ordered W₀.₂₅Mo₀.₇₅S₂ (P6̄m2), (0001) biaxial strain, ε = -0.8%; HSE06@PBE; calculated band gap 1.41 eV
thortveitite-type Zn₂V₂O₇, +3% biaxial strain parallel to (010), zero out-of-plane strain; SevenNet-l3i5 (machine-learned potential); energy relative to the unstrained cell 16.03 meV/atom; mean in-plane stress, positive in tension 6.223 GPa
Fe1 V3 Zr2 (R3̄m); MACE-MPA-0 (machine-learned potential); formation energy -0.11 eV/atom
Mg2 O6 Si1 Ti1 (R3); RPBE; volume 10.0 Å³/atom